## intermetallic CaMnBi2 (P4/nmm, #129)
PW91 results
remark: not the ground state; doubtful: it includes the strain energy of another functional's geometry
enthalpy of formation: -0.21 eV per atom

## niobium molybdenum nitride (Nb2MoN3) (P-6m2, #187), +1.5% uniaxial strain along [1-100]
DFT-r2SCAN results
average strain perpendicular to the loading direction: -0.371 %

## AuGaAl (F-43m), on the lattice of CuGaAl
SevenNet-l3i5 (machine-learned potential) results
isotropic shear modulus μ (Hill approximation): 15.61 GPa
Hill Young's modulus E_H: 45.54 GPa
elastic stiffness coefficient c11: 202.6 GPa
elastic stiffness coefficient c12: 175.4 GPa
elastic stiffness coefficient c44: 17.11 GPa
Poisson's ratio (Hill): 0.459

## hafnium zirconium tungsten carbide (Hf2ZrWC4) (C2/m, #12), -0.5% biaxial strain in the (100) plane
DFT-r2SCAN results
density of states within about 0.2 eV of the Fermi energy: 0.280 states/eV per atom
strain-induced change in total energy: 1.122 meV per atom
average of the two in-plane principal stresses (tension taken as positive): -2.973 GPa

## zirconium cobalt germanide (ZrCoGe2) (Pmc2_1, #26)
PET-OMat-S (machine-learned potential) results
enthalpy of formation: -0.30 eV per atom

## scandium thallium sulfide (ScTlS2) (P6_3/mmc, #194)
DFT-PBEsol results
cell volume per atom: 22.2 Å³/atom

## potassium tantalum niobium oxide (K2TaNbO6) (P4/mmm, #123), -1% biaxial strain in the (001) plane
DFT-PBEsol results
cell volume per atom: 12.5 Å³/atom

## rutile VO2, +2.4% uniaxial strain along [001], other dimensions held
DFT-PBE results
density of states within about 0.2 eV of the Fermi energy: 0.520 states/eV per atom
spin polarization near E_F: 99.83 %
maximum atom-resolved spin moment: 1.196 μ_B

## lutetium nickel phosphide (LuNiP) (F-43m, #216)
PBE+U results
calculated energy band gap: 0.18 eV

## GeSi3 (P-4m2), -3% biaxial strain in the (001) plane
GFN1-xTB (tight binding) results
lowest q = 0 optical phonon frequency ν_opt (minus sign if imaginary): 95.14 cm⁻¹

## GeBiSbTe4, nanosheet
DFT-PBEsol results
remark: doubtful
conduction band minimum below the vacuum level: 4.29 eV

## cubic CsSnCl3 (Pm-3m)
RPBE results
orientationally averaged effective hole mass (harmonic average): 0.155 m₀
isotropic shear modulus μ (Hill approximation): 9.31 GPa
Hill Young's modulus E_H: 24.07 GPa
elastic stiffness coefficient c11: 40.01 GPa
elastic stiffness coefficient c12: 9.04 GPa